First-principles data

In2Ga3P4Sb (space group R3m) by r²SCAN (remark: without LO-TO splitting) => highest optical phonon frequency at Γ 368 cm^-1